Simulation summary

compound & space group & system & method & remark & result \\
\hline
amorphous In-Ga oxide (In:Ga = 1:2) & - & Ga atom (bonded to 4 O; to 5 O without the defect; 2.75 Å from the defect) at interstitial H (charge -1; as H on metal; nearest metals In at 1.9 Å, In at 1.9 Å, Ga at 2.7 Å, Ga at 2.8 Å and Ga at 3.3 Å) & DFT (r2SCAN) & such values missed their lab check; a learned potential made the glass; usually not the lowest form at this charge & ⁷¹Ga quadrupolar coupling constant C_Q -21.1 MHz; electric-field-gradient (EFG) asymmetry η 0.21 \\
α-cristobalite SiO$_2$(101) with a single-silanol density of 4.9 nm⁻² & - & band of the Mo-O stretch of O bonded to Mo and Si (mixed with the Si-O stretch of O bonded to Mo and Si; one mode per cell) at the reacting site before the step O-MoCl4* + NH3 → O-MoCl3(NH2)* + HCl (earlier: MoCl5 binds at O-H and loses Cl as HCl), simulation cell of 1.6 nm² & DFT-PBEsol & - & mean length of the bonds involved in the stretch 1.792 Å \\
the reaction Cu(dmap)2* → Cu(CH3N(CH3)CH2C(CH3)O)(dmap)* + H* on Al-terminated θ-CuAl2(001) precovered with 21.9 Cu per nm² & - & 1.83 nm² cell, dmap: 1-dimethylamino-2-propoxide & rev-vdW-DF2 & the layer has a lower arrangement that the search missed; the barrier may be far too high, as the path may not begin at the reactant's lowest pose; the surface itself rearranges; the layer rearranges into a lower form than its reference; the layer is metastable & C-H bond length in the transition state (breaking bond) 1.69 Å; magnitude of the imaginary vibrational wavenumber at the saddle point, slab kept rigid 610 cm⁻¹; net Bader charge on the adsorbate in the activated complex -0.58 e; ΔE$_{ZPE}$‡ for the forward reaction -0.21 eV \\
Mo & Im$\bar{3}$m & freestanding 0.63 nm (100) film, 4-atomic-layer slab, ordered N adsorption on the top side at a coverage of 10.1 × 10¹⁴ atoms/cm² & RPBE on rescaled r2SCAN geometries & functionals differ widely on its moments & largest local magnetic moment on any atom 0.22 Bohr magnetons; lowest site magnetic moment (largest moment taken as positive) -0.01 Bohr magnetons; net total of the atom-resolved magnetic moments (5-atom cell) 0.31 Bohr magnetons \\
polar Pca2₁ HfO$_2$ with cation-site fractions of 3.12% In and 3.12% Ta & - & zero pressure, single Hf$_{30}$InTaO$_{64}$ SQS realization, lowest switching path found with all atoms free to move independently, 32 f.u. & DFT (r2SCAN) & not checked against measurements & transition-state energy for polarization switching, relative to the initial polar state 63.5 meV per formula unit \\
F + Sr system (two neutral atoms in free space) & - & lowest-lying state found, central collision (b = 0), energy in the centre-of-mass frame & scalar-relativistic PBE0 & not checked against measurements & minimum interatomic separation R$_{min}$ in a collision at 1000 eV 0.4436 Å; minimum interatomic separation R$_{min}$ in a collision at 3000 eV 0.2895 Å \\
an isolated pair of neutral Se and Ir atoms & - & lowest electronic state found, relative to the separate atoms & scalar-relativistic PBE0 & not checked against measurements; lacks spin-orbit coupling, which matters here & interaction potential at an internuclear distance of 1.1 Å 127.6 eV; interaction potential at an internuclear distance of 1.2 Å 78.12 eV; interaction potential at an internuclear distance of 1.3 Å 47.06 eV; interaction potential at an internuclear distance of 1.4 Å 27.44 eV; interaction potential at an internuclear distance of 1.5 Å 15.00 eV; interaction potential at an internuclear distance of 1.6 Å 7.143 eV \\
Au & Fm$\bar{3}$m & freestanding nanowire (growth direction [110], diameter 0.73 nm), 7 atoms per unit cell & RPBE on rescaled r2SCAN geometries & not checked against measurements & formation energy per atom relative to the parent bulk crystal at 0 K 0.457 eV/atom; excess energy normalized by the nominal surface area at 0 K 0.74 J m⁻² \\
bare TiN(100) & - & surface N atom (bonded to 5 Ti, and to Si of the adsorbate; level with the adsorbate-free surface's top heavy atom) beside intact adsorbed trisilylamine, coverage 0.86 per nm² & PBEsol ΔSCF on r2SCAN+rVV10 geometries & its lab check passed, but had no case like this; at best metastable, as a reacted form is lower & N 1s BE (vs. E$_F$, one-point calibration to experiment) 397.65 eV; N 1s relative binding energy (substrate line set to zero) 0.21 eV \\
C at the Mo(110)/TaN(0001) coincidence interface with Ta-terminated WC-type TaN & - & area per solute 1.05 nm², supercell with 15:14 surface cells, rotation angle 0.4°, in-plane strains in TaN of 1.4% and -0.7% & DFT (r2SCAN) & this method missed its lab check; an idealized interface, with no sites tried inside the TaN; the host has moments that may be an artifact & Rice-Wang change in cleavage work per impurity atom (negative when embrittling), impurity left on the TaN side of the cleaved interface 0.19 eV; W$_{sep}$(segregated) − W$_{sep}$(clean) per unit area, solute on the TaN fracture surface 0.03 J m⁻² \\
reactant complex of the gas-phase reaction Ru(dmbd)(CO)2 + Si(NH2)(OSiH3)3 → RuH(NHSi(OSiH3)3)(dmbd)(CO)2 & - & singlet; second reactant: a molecular model of an amino group on oxide; surface modeled: silicon oxynitride; dmbd: 2,3-dimethylbutadiene & ωB97X-D3(BJ) & - & hydrogen–nitrogen distance for the bond that the reaction cleaves 1.01 Å; H-N Mayer bond order (bond broken by the reaction) 0.91; Ru-H internuclear distance for the bond formed in going from reactants to products 2.72 Å; Mayer bond order (MBO) of the Ru–H bond created during the reaction 0.03; Ru-N internuclear distance for the bond formed in going from reactants to products 2.26 Å; Mayer bond order (MBO) of the Ru–N bond created during the reaction 0.34 \\
free-standing (100) slab of tetragonal (P42/nmc) ZrO$_2$ with 8 cation layers & - & Miller indices based on a 3.6 × 3.6 × 5.2 Å unit cell, replacement of 3 O with 2 N, 1 such per 37 Å² cell on each surface & HSE06 on r2SCAN+rVV10 geometries & not checked against measurements; it may have no barrier to the lower form; rough, as the bare film leaves this phase; only metastable & substitution energy relative to the bare film per 3 O replaced with 2 N, with NH$_3$ as reactant and H$_2$O as product (negative if favourable) 4.575 eV \\
the aqueous cleavage of the Si-O bond of Si(OH)3-OSiF3 (a cluster model of SiO2) by acid hydrolysis with H3O⁺ & - & 3 further explicit waters, etchant at 1 mol/L, associative path & ωB97M-V/SMD//B3LYP-D4 & this method missed its lab check; probably too high, as the hydronium must stay beside the bond & Gibbs free energy of the reactant complex relative to the separated reactants at 25 °C 30.6 kJ mol⁻¹; Gibbs energy of activation Δ‡G for TS1 measured from the isolated reactants (formation of the Si-O bond, 25 °C) 63.6 kJ mol⁻¹; Gibbs free energy of the intermediate (adduct) relative to the separated reactants at 25 °C 62.4 kJ mol⁻¹; G$_{rel}$ of transition state 2 (H transfer and Si–O bond rupture, 25 °C, zero at the isolated reactants) 80.1 kJ mol⁻¹; Gibbs free energy of the product complex relative to the separated reactants at 25 °C 47.9 kJ mol⁻¹ \\
Ni_Pd in a penta-PdSe$_2$ single layer without substrate & - & - & rev-vdW-DF2 & a lower bound, as the guest's own compounds aren't counted; not checked against measurements & formation energy in charge state 0, Se-rich conditions, with Ni in equilibrium with fcc Ni -0.14 eV; formation energy in charge state 0, Pd-rich conditions, with Ni in equilibrium with fcc Ni 0.24 eV \\
gaseous Sc(SiH3)3 & - & name: tris(silyl)scandium & binary-encounter-Bethe (BEB) theory on Hartree-Fock orbitals with an ωB97M-V threshold & not checked against measurements; Hartree-Fock's electronic state may differ from DFT's & σ$_{max}$ (total electron-impact ionization) 18.4 Å²; electron energy at the ionization cross section maximum 56 eV \\
4H-SiC (P63mc) with Ge on 2.78% of the C sites (1.3×10²¹ cm⁻³) & - & periodic array of neutral dopants, site beside 4 Si (quasi-cubic), at the undoped r2SCAN lattice, site symmetry 3m & DFT (r2SCAN) & not checked against measurements; another form is close in energy, and other methods may prefer it & fractional change in the c lattice constant if the supercell were relaxed 0.783 %; stress-free strain perpendicular to c 0.747 %; doping-induced linear strain coefficient β (ε = βN) 5.65 Å3; calculated strain-induced band-gap shift (dopant lattice strain only) 0.000 eV \\
diamond cubic Si & Fd-3m & interstitial H next to interstitial N, charge 0, C1 symmetry, local vibrational mode: the highest of 4, mainly a stretch of N-H & DFT (r2SCAN) & the structure may be metastable in r2SCAN & proportion of the vibrational mode's kinetic energy localised on the hydrogen of the defect 0.94; proportion of the vibrational mode's kinetic energy localised on the nitrogen of the defect 0.06; angle of the mode eigenvector to a ⟨110⟩ axis at the defect's hydrogen atom 3 ° \\
Ti$_2$AlC & P6$_3$/mmc & Ag diffusing by the vacancy mechanism, substitutional on the Al site, paired with V_Al & DFT (r2SCAN) & - & Bader charge of Ag in the lowest-energy configuration -1.37 e; magnetic moment of Ag in the lowest-energy state 0.0 Bohr magnetons; relaxation volume Ω$_{rel}$ of the lowest-energy state 1.8 Å3; closest Ag-Ti contact in the lowest-energy structure 2.88 Å; closest Ag-Al contact in the lowest-energy structure 3.00 Å \\
substrate-free cubic CeO$_2$ film (Fm-3m fluorite phase, (110) orientation, 8 cation layers) & - & H$_2$O uptake: 4 per 42 Å² per face & r2SCAN+rVV10 & not checked against measurements & energy relative to the bulk cubic (fluorite, Fm-3m) phase and free H2O at 0 K -76.8 meV per cation \\
selenium atom replacing tellurium in a free-standing 2H-MoTe$_2$ monolayer & - & - & hybrid DFT (HSE06) & a lower bound, as the guest's own compounds aren't counted; not checked against measurements & ΔH$_f$(q = 0), Mo-rich, Se referenced to its elemental solid -1.09 eV; ΔH$_f$(q = 0), Te-rich, Se referenced to its elemental solid -0.59 eV \\
interstitial O in amorphous In-Ga-Zn oxide (In:Ga:Zn = 1:4:1) & - & at a site where it rests at charge 0 as a peroxide ion, with O bonded to In at 2.17 Å, In at 2.23 Å, and O bonded to Ga at 1.93 Å, Ga at 2.02 Å, Fermi level at the conduction band minimum, against ½O2 & DFT (r2SCAN) & a learned potential made the glass; not checked against measurements, and a related check on crystals missed; a single hole may be bound too weakly; one site in one model & charged-state formation energy (q = -1) 0.04 eV \\
Sb adatom on free-standing monolayer 2H-MoS$_2$ & - & - & rev-vdW-DF2 & not checked against measurements & energy of formation when neutral, from solid antimony 2.43 eV \\
wurtzite BeO & P63mc & interstitial H next to interstitial H, in its lowest form at each charge & DD-r2SCAN & the pair may not be bound; not checked against measurements & lowest principal elastic dipole moment at charge -2 and E$_F$ = E$_v$ (positive sign: defect expands the lattice) 14.5 eV; middle eigenvalue of the elastic dipole tensor, charge state -2, E$_F$ at the valence band maximum (positive for lattice expansion) 22.9 eV; P$_{max}$(q = -2, E$_F$ = E$_{VBM}$), largest eigenvalue of the elastic dipole tensor (positive = expansion) 22.9 eV \\
one added water molecule (whole or as two hydroxyls) in amorphous In-Zn oxide (In:Zn = 1:1) & - & Fermi level at the conduction band minimum, against water vapour & DFT (r2SCAN) & a learned potential made the glass; not checked against measurements, and a related check on crystals missed; without dispersion & standard deviation over sites beside voids of the formation energy (charge 0, as two hydroxyls) 0.32 eV; standard deviation over sites beside voids of the formation energy (charge 0, as a whole molecule) 0.30 eV \\
gas-phase reaction e + BiCl$_2$ → BiCl + Cl⁺ + 2e & - & - & PBE0-D3(BJ)//ωB97X-D3(BJ) & not checked against measurements & thermochemical threshold at 0 K 15.76 eV \\
otherwise H-covered Si(001)-2×1 with unrebonded SB steps & - & reaction Br* + H* → HBr(g) (recombinative desorption) at two neighbouring atoms of a step's edge (Ge-Br and Ge-H), 4.73 nm² cell & rev-vdW-DF2//r2SCAN+rVV10 & r2SCAN+rVV10 missed its lab check on barriers; a spin crossing wasn't calculated; a state with two lone dangling bonds may have a lower, spin-polarized form; the saddle may be that of another motion & activation energy 2.10 eV; energy barrier of the reverse surface reaction, from adsorbed products 0.02 eV \\
an O vacancy holding two H in amorphous InGaZnO4 of low density (5.53 g/cm³) & - & - & hybrid DFT (HSE06) & a learned potential made the glass; not checked against measurements & spread (1σ) over sites in the reaction energy per H of H$_2$ gas filling the vacancy, with charge 0 empty and 0 filled and the Fermi energy at the CBM 0.34 eV; spread (1σ) over sites in the reaction energy per H of H$_2$ gas filling the vacancy, with charge +2 empty and 0 filled and the Fermi energy at the CBM 0.38 eV \\
amorphous Ga-Zn mixed oxide with a molar Ga-to-Zn ratio of 2:1 & - & Zn atom (bonded to 4 O; 3.58 Å from the defect) at an O vacancy holding one H (charge -1; as H on metal; the missing O was bonded to 2 Ga and 1 Zn; nearest metals Ga at 1.3 Å, Ga at 2.0 Å, Zn at 2.1 Å, Ga at 3.1 Å and Ga at 3.3 Å) & HSE06 on r2SCAN geometries & such values missed their lab check; a learned potential made the glass; metals trap two of the electrons, and in HSE06 such forms are almost never as stable as charge +1 & C_Q(⁶⁷Zn) 17.5 MHz \\
cyclo[CH$_2$CH$_2$CH$_2$CH$_2$CH$_2$]* → cyclo[CH$_2$CH$_2$CH$_2$CH$_2$CH]* + H* on Hf/N-terminated HfN(100) & - & - & harmonic transition-state theory on RPBE//rev-vdW-DF2 & the program warned about an electronic state & lg(k$_{rev}$/s⁻¹) at 300 °C, site-normalised, unit coverages -0.7; log10 of the fraction of gas-phase collisions with the surface that lead to reaction at 300 °C -17.2 \\
reactant adduct in the vapor-phase protolysis step IrCl(CO)$_3$ + HCOOH → Ir(HCOO)(CO)$_3$ + HCl & - & singlet state & r2SCAN-D4//ωB97X-D3(BJ) & not checked against measurements & ΔH_298 with respect to the isolated reactants -32.3 kJ mol⁻¹ \\
the reaction cyclo[C(CC)CHCHC(CO)CHCH]* → cyclo[C(CC)CHCHCCHCH]* + CO* on Ru(10-11) & - & - & optB88-vdW//rev-vdW-DF2 & not checked against measurements & reaction energy with each species adsorbed separately 0.07 eV \\
the aqueous cleavage of the Ge-Si bond of GeH(SiH3)2-SiH3 (a cluster model of SiGe) by OH⁻ & - & 3 further explicit waters, etchant at 1 mol/L, direct path with no adduct & r2SCAN-D4/SMD//B3LYP-D4 & this method missed its lab check & Gibbs free energy of the reactant complex relative to the separated reactants at 25 °C 30.3 kJ mol⁻¹; G(intermediate) − G(separated reactants) at 25 °C (bond broken, new group on the center) 115.7 kJ mol⁻¹; ΔG‡(TS2, H transfer) measured from the separated reactants at 25 °C 114.4 kJ mol⁻¹; Gibbs free energy of the product complex relative to the separated reactants at 25 °C 36.7 kJ mol⁻¹ \\